DFT results

Calculations on ilmenite NiTiO3 (space group R-3) (-1.5% uniaxial strain along [0001], other dimensions held) with HSE (remark: not the ground state) yield a lowest Γ-point phonon frequency excluding acoustic modes (imaginary reported as negative) of 197.3 cm^-1. Calculations on Pd3Zn (space group Pm-3m, No. 221) (under biaxial strain of -0.75% in the (001) plane) with HSE12 yield a lowest Γ-point phonon frequency excluding acoustic modes (imaginary reported as negative) of 124.3 cm^-1. Calculations on Nb5Ru (space group P4/mmm, No. 123) (+0.8% strain applied along the [100] axis) with GGA-PBEsol yield a lowest Γ-point phonon frequency excluding acoustic modes (imaginary reported as negative) of 78.51 cm^-1. With GGA-PBEsol, we obtain for Pd3CuNi2In6 (space group R-3, No. 148) a lowest Γ-point phonon frequency excluding acoustic modes (imaginary reported as negative) of 46.65 cm^-1. With GGA-PBEsol, we obtain for CsSbTe2 (space group R3m, No. 160) a lowest Γ-point phonon frequency excluding acoustic modes (imaginary reported as negative) of 47.06 cm^-1. Calculations on BaCa2LaAu (space group P4/mmm, No. 123) with GGA-PBEsol yield a lowest Γ-point phonon frequency excluding acoustic modes (imaginary reported as negative) of 22.82 cm^-1. Calculations on Al4N3P (space group Pm, No. 6) (under biaxial strain of -1.5% in the (001) plane) with GGA-PBEsol yield a lowest Γ-point phonon frequency excluding acoustic modes (imaginary reported as negative) of 146.0 cm^-1. Calculations on La2TeSeH2 (space group P-6m2) with GGA-PBEsol yield a lowest Γ-point phonon frequency excluding acoustic modes (imaginary reported as negative) of 93.18 cm^-1. Calculations on InSb3SeTe5 (space group Pm, No. 6) with rVV10 yield a lowest Γ-point phonon frequency excluding acoustic modes (imaginary reported as negative) of 22.78 cm^-1. Measurements on In0.5Ga0.5As (alloy, F-43m) find a thermal conductivity of 0.05 W/(cm K) (polycrystal, lattice part, minimum of the alloy series). With GGA-PBEsol, we obtain for CuAu-I ordered InGaAs2 (space group P-4m2, No. 115) a lowest Γ-point phonon frequency excluding acoustic modes (imaginary reported as negative) of 57.86 cm^-1, a Tr(κL)/3 at room temperature of 18.07 W/(m·K), a phonon thermal conductivity perpendicular to the c-axis at room temperature of 18.59 W/(m·K), a κph ∥ c at room temperature of 17.02 W/(m·K) and a mean phonon thermal conductivity κph at room temperature, excluding phonon-isotope scattering of 18.15 W/(m·K). Calculations on Hf4TiS6Se4 (space group P3m1, No. 156) (+0.5% strain applied along the [1-100] axis) with r²SCAN+D3(BJ) yield a lowest Γ-point phonon frequency excluding acoustic modes (imaginary reported as negative) of 12.91 cm^-1. With r²SCAN, we obtain for rutile lead(IV) oxide (under biaxial strain of +1.5% in the (110) plane, other dimensions fixed) a lowest Γ-point phonon frequency excluding acoustic modes (imaginary reported as negative) of 74.63 cm^-1.